{"compound": "sinoite (Si₂N₂O)", "system": "(V_{N} + V_{Si}) complex, charge 0, spin 1/2, about C1 symmetry, nucleus: Si with 1 O at 1.63 Å and 3 N at 1.72 to 1.73 Å, 3.71 Å from the atom with the most spin", "method": "DD-PBE0 on HSE06 geometries", "local spin population from Voronoi analysis [electrons]": 0.000}
{"compound": "cubic Y₂O₃", "system": "N_{O} center, charge +3, spin 1, about C1 symmetry, nucleus: Y with 6 O at 2.13 to 2.63 Å, 3.39 Å from the atom with the most spin", "method": "PBEsol on HSE06 geometries", "remark": "this charge is never the stable one", "local spin population from Voronoi analysis [electrons]": 0.007}
{"compound": "tetragonal Hf1 O4 Si1", "space_group": "I4₁/amd", "system": "V_{O} center, charge -3, spin 1/2, about Cs symmetry, nucleus: Hf with 7 O at 2.09 to 2.38 Å and 1 Hf at 3.06 Å, 3.06 Å from the atom with the most spin", "method": "DD-PBE0 on HSE06 geometries", "remark": "the state is in doubt", "local spin population from Voronoi analysis [electrons]": 0.075}
{"compound": "beta-Si₃N₄", "system": "(O_{N} + P_{Si}) complex, charge +1, spin 1/2, on the N site with 3 Si at a mean 1.73 Å, about Cs symmetry, nucleus: Si with 4 N at 1.72 to 1.78 Å, 3.07 Å from the atom with the most spin, mean of 2 alike", "method": "DD-PBE0 on HSE06 geometries", "remark": "this charge is never the stable one", "local spin population from Voronoi analysis [electrons]": 0.008}
{"compound": "low quartz (SiO₂)", "system": "(C_{O} + Cuᵢ) complex, charge +1, spin 1, about C1 symmetry, nucleus: Cu with 1 C at 1.90 Å and 3 O at 2.05 to 2.11 Å, part of the defect, 1.9 Å from the atom with the most spin", "method": "r2SCAN on HSE06 geometries", "remark": "the ground state is unsure", "local spin population from Voronoi analysis [electrons]": 0.537}
{"compound": "4H-SiC", "space_group": "P6₃mc", "system": "Cu_{Si} center, 4H polytype, charge 0, spin 3/2, on the hexagonal site of Si, about C3v symmetry, nucleus: Cu with 4 C at 2.01 to 2.02 Å, part of the defect and with the most spin", "method": "DD-PBE0 on HSE06 geometries", "local spin population from Voronoi analysis [electrons]": 0.680}
{"compound": "In1 P1", "system": "Inᵢ center, charge +2, spin 1/2, about Td symmetry, nucleus: In with 4 P at 2.54 to 2.64 Å, 5.26 Å from the atom with the most spin, mean of 4 alike", "method": "HSE", "local spin population from Voronoi analysis [electrons]": 0.058, "s-orbital spin population in the atom's PAW sphere [electrons]": 0.016, "PAW-sphere p spin population of the atom [electrons]": 0.048, "atomic d spin population ρd (PAW sphere) [electrons]": 0.003}
{"compound": "Si", "system": "(Ga_{Si} + V_{Si}) complex, charge 0, spin 1/2, about Cs symmetry, nucleus: Si with 3 Si at 2.34 to 2.35 Å, with the most spin", "method": "PBEsol on HSE06 geometries", "local spin population from Voronoi analysis [electrons]": 0.378}